Simulation summary

- reaction Rh(cod)(Cp)* + O* → Rh(cyclo[CH2CH2CHCHCH2CHCHCH])(Cp)* + OH* on Rh(111) precovered with 5.1 O per nm², 1.57 nm² cell, cod: 1,5-cyclooctadiene: harmonic transition-state theory on rev-vdW-DF2 (remark: this method missed its lab check on clean surfaces' barriers; may be too fast, as any rise to the separated fragments isn't counted) log10 of the forward rate coefficient in s⁻¹ per surface site at 200 °C, for unit coverages of the reactants -0.6, log10 of the forward rate coefficient in s⁻¹ per surface site at 300 °C, for unit coverages of the reactants 1.7, log10 of the forward rate coefficient in s⁻¹ per surface site at 400 °C, for unit coverages of the reactants 3.3
- gas-phase dissociation MoCl2(NMe2) → MoCl(NMe2) + Cl: ωB97M-V//ωB97X-D3(BJ) (remark: not checked against measurements) D_0 4.33 eV
- AbA BaB AcA-stacked MoSe₂/MoSe₂/WSe₂ heterotrilayer (bottom layer first), sites lettered from the bottom, anions in capitals, strained to a common lattice: rev-vdW-DF2 with spin-orbit coupling (remark: not checked against measurements) valence-band maximum (VBM) at K vs. vacuum above the slab -5.083 eV, fraction of the VBM probability density in layer 1 from the bottom 0.00 %, fraction of the VBM probability density in layer 2 from the bottom 1 %, fraction of the VBM probability density in layer 3 from the bottom 99 %, CBM energy at 0.56 of the distance from Γ to K, referenced to the top-surface vacuum level -4.248 eV, CBM weight on layer 1 from the bottom 35 %
- zinc blende AlN co-doped with 12.5% Zn and 12.5% Ti on the cation sites, stress-free, one quasi-random Al36Zn6Ti6N48 cell: GGA-PBEsol (remark: not checked against measurements) unit-cell parameter a 4.424 angstrom
- NH₂/NH-terminated a-Si₃N₄ (4.3 NH₂ nm⁻², 4.3 NH nm⁻²), surface Si atom (bonded to 3 N, and to O of the adsorbate; 1.4 Å below the adsorbate-free surface's top heavy atom) beside intact adsorbed RuO4, coverage 0.86 per nm²: r2SCAN ΔSCF on r2SCAN+rVV10 geometries (remark: its lab check passed, but had no case like this; one small patch, and a learned potential made the glass; the surface is metastable, as it has a lower form; a bond of the surface opens) E_B(Si 2p3/2) (adsorbate-free surface E_vac = 0, calibrated to one experimental line) 105.64 eV, XPS chemical shift of Si 2p3/2 from the substrate component 0.41 eV, ΔBE_initial(Si 2p3/2) vs. substrate peak 0.14 eV, final-state (screening) contribution to the Si 2p3/2 binding energy shift from the substrate line 0.27 eV
- tetragonal La₂MgNi₂ in P4/mbm, No. 127, r2SCAN structure: PBEsol + Boltzmann transport with a constant relaxation time (remark: the same calculation in r2SCAN missed its lab check on Hall coefficients for a constant mean free path) low-field Hall coefficient R_0 for H ∥ a at T = 295 K -0.920 ×10⁻¹⁰ m³/C, R_H (ordinary, B → 0, B ∥ c, T = 295 K, negative if electron-like) 1.22 ×10⁻¹⁰ m³/C, direction-averaged initial slope dρ_H/dB of the ordinary Hall resistivity at 295 K (negative if electron-like) -0.207 ×10⁻¹⁰ m³/C
- diamond cubic Si in Fd-3m, Bi on Si's site, net spin 0 μB at charge +1 and 1 μB at charge 0: HSE06 + one-dimensional multiphonon theory (remark: depends on the cell's size; such values missed their lab check badly, and real capture can be far faster) electron capture cross section by direct multiphonon emission at 300 K for the defect in charge state +1 1.4e-14 cm², electron capture cross section by direct multiphonon emission at 150 K for the defect in charge state +1 2.7e-14 cm², electron capture cross section by direct multiphonon emission at 450 K for the defect in charge state +1 1e-14 cm², electron capture coefficient C_n at 300 K by direct multiphonon capture, initial charge state +1 3e-07 cm³/s, apparent activation energy for thermally activated electron capture, from σ_n(T) near 300 K, capture at charge +1 -0.02 eV
- the Cu vacancy on Al/Cu-terminated D513 Cu2Al3(10-10), ideal cut, lowest-energy termination: RPBE (remark: the same calculation in r2SCAN missed its lab check on pure metals' adatoms; its lowest form is Cu vacancy plus Al on Cu's site plus Cu on Al's site; this ideal face wouldn't be stable in equilibrium) migration barrier along [010] 1.22 eV, migration energy barrier E_m along [010] with respect to the path's lowest metastable configuration 1.19 eV, migration energy barrier transverse to [010] 0.80 eV, ΔE_mig (⊥ [010], relative to lowest metastable state on path) 0.77 eV
- SiO₂/4H-SiC(112̄0) structure after nitridation, mean line of the regular Si atoms inside the 4H-SiC in a stack: PBEsol on HSE06 geometries (remark: one small model of the interface; the frozen core made Si's shifts 12% too large in test molecules) atom-to-atom standard deviation σ of the Si 2p chemical shift (initial state) 0.07 eV
- gas-phase reaction Ta((CH3)3CN)(N(CH3)2)3 → TaH((CH3)3CN)(N(CH3)2)2 + CH3NCH2: r2SCAN-D4//PBE0-D3(BJ) (remark: the same calculation in ωB97M-V missed its lab check on main-group barriers; the saddle lies below the separated products) activation enthalpy of an individual reaction step at 298 K 182.3 kJ/mol
- amorphous InGaZnO4, O atom (bonded to 1 In, 1 Ga and 1 Zn; to 1 In, 2 Ga and 1 Zn without the defect; 3.60 Å from the defect) at interstitial H (charge -1; as a hydroxyl; nearest metals Ga at 2.5 Å, In at 2.7 Å, In at 2.9 Å, In at 2.9 Å and Zn at 3.0 Å): r2SCAN meta-GGA (remark: such values missed their lab check; a learned potential made the glass; it may ionize in a larger cell; metals trap two of the electrons, and in HSE06 such forms are almost never as stable as charge +1; includes a lasting rearrangement of the glass) C_Q (e²qQ/h) of ¹⁷O 4.14 MHz, quadrupole asymmetry parameter η 0.67
- amorphous GaZnO_x (Ga/Zn = 1/1), Zn atom (neighbours O at 1.91, 2.00, 2.05 and 2.16 Å; H at 1.76 Å; nearest metal Zn at 2.88 Å; 1.76 Å from the defect) at interstitial H (charge 0; as H on metal; nearest metals Zn at 1.8 Å, Zn at 1.9 Å, Ga at 2.5 Å, Ga at 3.2 Å and Zn at 3.5 Å): LAK on r2SCAN geometries (remark: a learned potential made the glass; the structure isn't a minimum in HSE06; the isotropic part lacks core polarization; this form is never the stable one in HSE06) ⁶⁷Zn Fermi contact coupling constant -39.9 MHz, principal value of A(⁶⁷Zn) with the smallest magnitude -25.4 MHz, ⁶⁷Zn HFC tensor principal value of intermediate magnitude -38.0 MHz, principal ⁶⁷Zn hyperfine coupling constant of largest magnitude -56.2 MHz
- amorphous In-Ga-Zn oxide (In:Ga:Zn = 1:1:2), O atom (bonded to 2 In and 1 Zn; 3.61 Å from the defect) at interstitial H (charge -1; as a hydroxyl; nearest metals Zn at 2.3 Å, Zn at 2.4 Å, In at 2.5 Å, Ga at 2.6 Å and Ga at 2.8 Å): r2SCAN meta-GGA (remark: such values missed their lab check; a learned potential made the glass; it may ionize in a larger cell; metals trap two of the electrons, and in HSE06 such forms are almost never as stable as charge +1) C_Q (e²qQ/h) of ¹⁷O 4.90 MHz, quadrupole asymmetry parameter η 0.28
- one He atom on free-standing monolayer h-BN with a four-atom hole (one N and its three neighbours) whose 6 rim atoms each carry one H: r2SCAN+rVV10 ZPE correction to the energy of the transition state for passing through, relative to the free gas 0.044 eV
- monoclinic (P21/c) ZrO₂ with Gd on 3.12% and Sc on 3.12% of cation sites and compensating vacancies on 1.56% of O sites, stress-free, one quasi-random Zr30GdScO63 cell: r2SCAN+rVV10 tr(ε^S)/3 (static, relative) 19.5, smallest principal component of the clamped static dielectric tensor 16.2, intermediate principal value of the clamped static dielectric tensor 20.5, highest principal static relative permittivity at constant strain 22.0
- m-zirconium oxide, Ge_Zr–Va_O pair, in its lowest form at each charge: HSE06 hybrid DFT (remark: not checked against measurements) ΔE_f (q = 0) at a hydrostatic volume change ΔV/V_0 = -1.5% 50 meV, ΔE_f (q = 0) at a hydrostatic volume change ΔV/V_0 = +1.5% -62 meV, ΔE_form (-2% biaxial strain, (001) plane, q = 0) -44 meV, ΔE_form (+2% biaxial strain, (001) plane, q = 0) -155 meV, strain-induced shift in formation energy for charge state q = 0, uniaxial stress along [100], ε = -1% -13 meV, strain-induced shift in formation energy for charge state q = 0, uniaxial stress along [100], ε = +1% 7 meV